Computed values

ZrPtIn in F-43m
functional: r2SCAN
bulk elastic modulus: 132 GPa